ordered Ge₀.₉Sn₀.₁ (R3m) by r2SCAN → D(E) averaged from about 0.4 eV below to about 0.4 eV above EF 0.036 states/eV per atom